We ran HSE06 on a Si vacancy with 3 added H atoms near the Si2N2O/Si(001) interface (at a depth of 3.5 Å in the Si from interface 1) (remark: one site in one model; includes a wider rearrangement of the stack; an unsure charge correction; a broken-symmetry spin state; this method missed its lab check) and found that its Fermi energy relative to the Si VBM at which charge states +1 and 0 are equally stable is 0.92 eV.
When SiH3N(CH3)2 adsorbed on Si-terminated IrSi(011) (axes b < a < c) precovered with 2.5 CH2CHCH2 per nm² (periodic surface cell of 1.57 square nanometres) is calculated with optB88-vdW//rev-vdW-DF2 (remark: the same calculation in rev-vdW-DF2 missed its lab check on clean surfaces; the layer rearranges into a higher form than its reference, and a lower one may exist; it may split as it lands), the surface binding energy of the adsorbate, E_b (negative if bound) is -0.48 eV.
When the band of the umbrella of CH3 bonded to N (mixed with the antisymmetric deformation of CH3 bonded to Si; 2 modes per cell) at the reacting site after the step SiMe3(NMe2) → SiMe3* + NMe2* on bare MgO(100) (1.4 nm² cell) is calculated with rev-vdW-DF2 (remark: not checked against measurements; the product may have lower forms), the I_IR per cell (E ⊥ surface) is 2.9 km/mol.
We ran transition-state theory on r2SCAN+rVV10 on the reaction Si-N + HCl → Si-Cl + H-N of one molecule with one Si-N bond in vitreous Si4O5N2 (for one typical Si–N bond of length 1.73 Å, Si bound to 2 O and 2 N, departing N bound to 3 Si, Si–N–Si angles of 107° and 129° to this bond) (remark: not checked against measurements; a learned potential made the glass; the attacked bond doesn't fully break; no tunnelling or back reaction) and found that its pre-exponential factor including the ZPE term at 25 °C (log10 of the value in s⁻¹) is 12.2, its log10 of the first-order rate constant in s⁻¹ at 400 °C for a molecule adjacent to the bond is -1.8, its log₁₀ of the pseudo-first-order rate constant per bond in s⁻¹, in equilibrium with gas at 1 bar and 400 °C is -5.3, its pre-exponential factor including the ZPE term at 400 °C (log10 of the value in s⁻¹) is 11.9, its log10 of the first-order rate constant in s⁻¹ at 900 °C for a molecule adjacent to the bond is 4.0 and its log₁₀ of the pseudo-first-order rate constant per bond in s⁻¹, in equilibrium with gas at 1 bar and 900 °C is -0.7.
When Sc on Hf's site next to Si on Hf's site in monoclinic HfO2 in P21/c (in its lowest form at each charge) is calculated with HSE06 (remark: not checked against measurements), the defect relaxation volume in charge state -1 at E_F = E_VBM is 0.5 Å³, the V_rel (q = -1, E_F = CBM) is 0.4 Å³, the change in formation energy per unit tensile biaxial strain in the (001) plane for charge state -1 with the Fermi level at the valence band maximum is 43 meV/% and the strain sensitivity of the charged-state formation energy at the VBM, q = -1, uniaxial tensile stress along [100], signed per unit tensile strain is -87 meV/%.
When CH3CNCH3 adsorbed on Al-terminated NiAl(100) is calculated with rev-vdW-DF2, the Bader charge on the adsorbate (net) is -2.13 e, the adsorption-induced work function shift Δφ for a surface area of 1.0 nm² per adsorbate is -0.35 eV and the highest harmonic vibrational frequency of the adsorbate is 2984 1/cm.
When a single manganese adatom on a bare TaC(100) surface is calculated with r2SCAN+rVV10 (remark: this method missed its lab check on barriers), the adatom migration barrier for hopping in the most favourable direction is 0.183 eV.
When the reaction HfCp2Cl2(g) + 0.541 Si3H8(g) → HfSi(s) + 1.607 CpH(g) + 0.623 SiCl2(g) + 0.9836 C2H4(g) + 0.7541 HCl(g) is calculated with r2SCAN+rVV10//rev-vdW-DF2 (remark: this method missed its lab check, putting depositions too far uphill), the ΔE_rxn (electronic) is 3.63 eV, the reaction free energy at 200 °C with each gas at 1 bar is 1.98 eV, the reaction free energy at 300 °C with each gas at 1 bar is 1.62 eV and the reaction free energy at 400 °C with each gas at 1 bar is 1.28 eV.
We ran HSE06 on Be on Al's site next to a vacancy of Al in wurtzite AlN in P63mc (charge -1, spin 3/2, about Cs symmetry, nucleus: N with 3 Al at 1.87 Å, 3.44 Å from the atom with the most spin) (remark: a state with opposed spins is lower; the ground state is unsure) and found that its isotropic part of the nitrogen-14 hyperfine tensor is 9.97 MHz, its ¹⁴N dipolar HFCC A_dip (A∥ = A_iso + 2A_dip) is 11.7 MHz, its ¹⁴N quadrupole coupling constant e²qQ/h is 5.20 MHz, its EFG asymmetry (V_xx − V_yy)/V_zz is 0.03, its atomic spin population (Voronoi partitioning) is 0.772 electrons and its local s-channel spin population (PAW-sphere projection) is 0.020 electrons.
When (001)-oriented tetragonal P4mm BaTiO3 sandwiched between SrO-terminated SrRuO3(001) (bottom) and Pt(001) (top), with the electrodes shorted (17 cation planes thick, ending in TiO2, cubic perovskite SrRuO3 and fcc Pt strained to fit the film, abrupt single-domain model, polarized away from the top interface, at the interface that the polarization points away from) is calculated with r2SCAN+rVV10 (remark: not checked against measurements), the areal density of contacts between oxygen in the film and platinum in the electrode is 12.7 per nm², the minimum O(film)–Pt(electrode) interatomic distance d_min is 2.11 Å, the average O(film)–Pt(electrode) bond length is 2.11 Å, the areal density of contacts between titanium in the film and platinum in the electrode is 25.4 per nm², the minimum Ti(film)–Pt(electrode) interatomic distance d_min is 2.93 Å and the average Ti(film)–Pt(electrode) bond length is 2.93 Å.
We ran HSE06 ΔSCF on a Zn atom (bonded to 4 O at 1.89 to 2.10 Å; 1.3 Å from the defect's centre; 2.1 Å into the amorphous InGa3Zn2O8 from the interface) at a Ga vacancy with added H (charge -2; 1.6 Å into the amorphous InGa3Zn2O8 from the interface) in a stack of a-Al2O3-coated a-InGa3Zn2O8 (remark: atoms' shifts narrowly missed their lab check; one small model of the interface; includes a wider rearrangement of the stack; atoms move off their sites) and found that its Zn 2p core-level shift relative to the same atom in the defect-free structure is -1.41 eV.
We ran r2SCAN molecular dynamics on one impact of a neutral 15 eV Ar atom on initially clean buckled-dimer Si(100)-p(2×2) with 10.2 Cl atoms added per nm² (normal incidence at 0 K, aimed 0.1 Å off the highest Si, the path missing an Cl 1.0 Å above the top by 1.85 Å and a top-level Si by 0.10 Å, z measured downward from the host's highest atom, negative above it) (remark: one trajectory, not a mean) and found that its projectile depth in the 70.7 fs snapshot is -2.06 Å, its projectile depth in the 94.7 fs snapshot is -2.67 Å and its projectile depth in the 118.7 fs snapshot is -3.29 Å.
When silicon dangling bond backed by one germanium, one oxygen and one silicon atom near the interface of HfO2/SiO2 on Si0.5Ge0.5(001) strained to the silicon lattice (0.7 Å into the Si0.5Ge0.5 from interface 1, the upper (001) face of Si0.5Ge0.5 against SiO2, total charge 0, reaction: among the atoms of Si• + H2S, a step that breaks Ge-Si, Hf-S and S-H and forms Si-H and Si-S) is calculated with r2SCAN+rVV10 (remark: one path at one site in one model; not checked against measurements), the E_FS − E_IS is 0.06 eV.
We ran B3LYP-D4/C-PCM on the fourth transition state in the aqueous cleavage of the Si-O bond of SiF3-OAl(OH)2(H2O) (a cluster model of a silicate of Al) by HF (3 further explicit waters, etchant at 1 mol/L, associative path; at this point: H transfer) and found that its r(Si–O_leaving) is 1.850 Å and its imaginary frequency magnitude is 576 1/cm.
When Fe_Y in trigonal yttrium oxide fluoride (chemical potentials referenced to the elemental phases) is calculated with rev-vdW-DF2 with HSE06 band edges (remark: not checked against measurements), the ΔH_f (E_F = E_VBM + E_g/2) is 7.13 eV and the ground-state defect charge for E_F − E_V = E_g/2 is 0.00 e.
We ran RPBE on rescaled r2SCAN geometries on the V_N–Ar complex in MoN (molybdenum mononitride) in Pnma, #62 (remark: not checked against measurements; the small cell strains the interstitial, raising its energy) and found that its log10 of the vacancy-to-host-atom ratio at which half of the argon is trapped at 100 °C is -47.7, its log10 of the vacancy-to-host-atom ratio at which half of the argon is trapped at 400 °C is -26.4 and its log10 of the vacancy-to-host-atom ratio at which half of the argon is trapped at 800 °C is -16.5.
When the elementary step NH2NH* + * → NH2N* + H* on Pt(111) is calculated with harmonic transition-state theory on rev-vdW-DF2 (remark: this method missed its lab check on barriers), the log10(k_f/s⁻¹) at 200 °C is 1.3, the log10(k_f/s⁻¹) at 300 °C is 3.5, the log10(k_f/s⁻¹) at 400 °C is 5.0 and the log10 of the reverse reaction rate per site in s⁻¹ at unit coverages and 300 °C is 1.7.
We ran HSE06 on Pt on Ge's site in rutile GeO2 in P42/mnm (charge +1, spin 1/2, about D2h symmetry, nucleus: Pt with 6 O at 1.91 to 1.95 Å, part of the defect and with the most spin) and found that its atomic spin population (Voronoi partitioning) is 0.434 electrons, its local s-channel spin population (PAW-sphere projection) is 0.002 electrons, its l = 1 component of the spin population in the atom's PAW sphere is 0.001 electrons and its d-orbital spin population in the atom's PAW sphere is 0.430 electrons.
When a lone Mg adatom on stepped Ti(0001) at the B step (triangular microfacet) is calculated with r2SCAN+rVV10 (remark: this method missed its lab check on metal adatoms), the adatom adsorption energy at the lower step edge, referenced to the isolated atom (negative if bound) is -2.300 eV.
We ran PBEsol on HSE06 geometries on N_O-N_O in monoclinic zirconium(IV) oxide (charge +1, spin 1/2, on the O site with 3 Zr at a mean 2.09 Å and the O site with 3 Zr at a mean 2.09 Å, about C1 symmetry, nucleus: Zr with 6 O at 2.06 to 2.29 Å and 1 N at 2.21 Å, 2.21 Å from the atom with the most spin) (remark: the isotropic part is numerically unsure by about 3 MHz; the isotropic part lacks core polarization) and found that its isotropic component of the ⁹¹Zr hyperfine tensor is 3.47 MHz.
When the aqueous cleavage of the Si-N bond of Si(OSi(OH)3)(OH)2-NHSiH3 (a cluster model of nitride with silica on it) by F⁻ with NH4⁺ (reactants plus 3 explicit H2O, preformed etchant complex conc. 1 M, associative mechanism) is calculated with ωB97M-V/SMD//B3LYP-D4 (remark: this method missed its lab check), the free energy of the pre-reaction complex with respect to the isolated reactants at 25 °C is 2.0 kJ/mol, the ΔG‡(TS1) vs. separated reactants (Si–F formation, 25 °C) is 38.1 kJ/mol, the relative Gibbs energy of intermediate 1 (adduct, 25 °C, separated reactants = 0) is 10.5 kJ/mol, the relative Gibbs energy of TS2 (hydrogen transfer, 25 °C, separated reactants as zero) is 36.8 kJ/mol, the Gibbs free energy change from the separated reactants to the second intermediate, an adduct, at 25 °C is 7.3 kJ/mol and the Gibbs free energy of the third intermediate (adduct) relative to the separated reactants at 25 °C is 26.5 kJ/mol.
We ran r2SCAN on HSE06 geometries on Pt_i in 4H-carborundum (4H polytype, charge -1, spin 1/2, about C1 symmetry, nucleus: Si with 4 C at 1.87 to 1.90 Å and 1 Si at 2.54 Å, 2.54 Å from the atom with the most spin) (remark: the isotropic part lacks core polarization) and found that its isotropic hyperfine constant a(²⁹Si) is -28.9 MHz and its anisotropic ²⁹Si hyperfine constant b (A∥ = a + 2b) is -0.33 MHz.
When the reactant complex of the gas-phase ligand exchange WH2Br3 + AlH3 → WH3Br2 + AlH2Br (doublet) is calculated with r2SCAN-D4//ωB97X-D3(BJ) (remark: not checked against measurements; strong spin-orbit coupling is left out), the enthalpy at 298 K with respect to the infinitely separated reactants is -124.9 kJ/mol.
We ran r2SCAN on a Ga atom (bonded to 4 O; 3.91 Å from the defect) at an O vacancy holding two H (charge +2; as one H on metal and a hydroxyl; the missing O was bonded to 1 In and 2 Ga; nearest metals Ga at 1.8 Å, Ga at 2.0 Å, In at 2.6 Å, In at 3.3 Å and In at 3.3 Å) in amorphous InGaO_x (In/Ga = 2/1) (remark: not checked against measurements; a learned potential made the glass; includes a lasting rearrangement of the glass; without the cell's charged background, about 0.2 eV higher per unit of positive charge; with the core hole its sign may differ) and found that its initial-state Ga 1s core-level binding energy shift relative to the Ga average in the defect-free film is 0.17 eV and its initial-state Ga 1s core-level binding energy shift relative to the same atom in the defect-free structure is -0.02 eV.
When the reaction H2Se(g) → SeH* + H* (dissociative adsorption) at the two atoms of one dimer (bare Ge and bare Ge) on clean Ge(001)-2×1 (2.56 nm² cell) is calculated with r2SCAN+rVV10 (remark: not checked against measurements), the ΔE_ads before reaction (negative if bound) is -0.87 eV and the E(product) − E(separated reactants) is -1.95 eV.
We ran LAK on r2SCAN geometries on a Ga atom (bonded to 4 O; 3.65 Å from the defect) at an O vacancy holding two H (charge 0; as two H on metals; the missing O was bonded to 2 Ga and 2 Zn; nearest metals Ga at 2.2 Å, Ga at 2.4 Å, Zn at 2.5 Å, Zn at 2.6 Å and Ga at 3.6 Å) in amorphous GaZnO_x (Ga/Zn = 2/1) (remark: such values missed their lab check; a learned potential made the glass) and found that its ⁷¹Ga quadrupole coupling constant (C_Q) is -15.1 MHz.
When Pt_Ga in zinc-blende gallium monophosphide in F-43m, #216 (total magnetization (μB): 1 for q = 0, 0 for q = -1) is calculated with r2SCAN + one-dimensional multiphonon theory with HSE06 coupling (remark: the spin is unsure; a lower electronic state was found; from an extrapolated curve; other routes probably dominate; such values missed their lab check badly, and real capture can be far faster), the direct multiphonon hole capture cross-section at 300 K, charge state -1 is 1e-18 cm².
When an O atom (neighbours In at 2.07 Å (which has 5 O), In at 2.14 Å (4 O), In at 2.20 Å (6 O); 2.36 Å from the defect) at an O vacancy (charge +2; the missing O was bonded to 4 In; nearest metals In at 2.2 Å, In at 2.5 Å, In at 2.5 Å, In at 2.6 Å and In at 3.1 Å) in amorphous In-Ga-Zn oxide (In:Ga:Zn = 4:1:1) (1 eV broadening, energy scale calibrated to ZnO's measured peak) is calculated with LAK with a full core hole on r2SCAN geometries (remark: such values missed their lab check; a learned potential made the glass), the E_onset (O K-edge, σ = 0.25 Mb) is 531.26 eV, the O K-edge XAS centroid (528–548 eV) is 538.12 eV, the energy position of peak 1 of 4 in the O K-edge X-ray absorption near-edge structure is 533.8 eV, the photon energy of O K-edge absorption peak 2 of 4 is 536.6 eV, the position of the 3rd of 4 oxygen K-edge X-ray absorption peaks is 538.8 eV and the O K-edge XANES peak energy (peak 4 of 4) is 546.9 eV.
We ran HSE06 on r2SCAN geometries on an O atom (bonded to 1 Ga and 3 Zn; 3.46 Å from the defect) at an O vacancy with one H 2.2 Å away (charge -1; as H on metal; the missing O was bonded to 1 Ga and 3 Zn; the metals nearest to the vacant site are Zn at 1.5 Å, Zn at 1.9 Å, Zn at 2.1 Å, Ga at 2.3 Å and Ga at 3.4 Å) in amorphous GaZnO_x (Ga/Zn = 1/1) (remark: such values missed their lab check; a learned potential made the glass; the structure isn't a minimum in HSE06; metals trap two of the electrons; the sign means little, as η is near 1) and found that its oxygen-17 quadrupolar coupling C_Q is -3.79 MHz.
When Ru_Al in α-aluminum(III) oxide in R-3c, #167 (charge -2, spin 1/2, about C1 symmetry, nucleus: O with 3 Al at 1.77 to 1.90 Å and 1 Ru at 2.10 Å, 2.1 Å from the atom with the most spin) is calculated with HSE06 (remark: this charge is never the stable one), the ¹⁷O principal hyperfine coupling constant (smallest in magnitude) is -2.87 MHz, the oxygen-17 hyperfine interaction tensor eigenvalue with the middle absolute value is -3.31 MHz, the ¹⁷O A-tensor eigenvalue of largest magnitude is -6.76 MHz and the core-polarization contribution to the ¹⁷O isotropic hyperfine coupling constant is 0.06 MHz.
When decohesion between adjacent (10-10) planes in BeO (beryllium monoxide) in P6_3mc, #186 (wurtzite, cleaved across the 1.56 Å interlayer spacing, mixed Be/O termination on both faces) is calculated with r2SCAN (remark: on a k-mesh that may miss the band edges), the calculated E_g with the two halves rigidly pulled apart by 1.05 Å is 5.75 eV, the calculated E_g with the two halves rigidly pulled apart by 1.4 Å is 4.96 eV, the calculated E_g with the two halves rigidly pulled apart by 1.9 Å is 4.32 eV, the calculated E_g with the two halves rigidly pulled apart by 2.6 Å is 3.95 eV and the calculated E_g with the two halves rigidly pulled apart by 3.6 Å is 3.91 eV.
We ran r2SCAN+rVV10//rev-vdW-DF2 on the reaction of adsorbed SiBr with adsorbed H to form adsorbed HBr and adsorbed Si on tungsten (110) (remark: the same calculation in rev-vdW-DF2 missed its lab check; only an estimate, as no saddle converged) and found that its activation energy relative to the separately adsorbed reactants is 2.49 eV.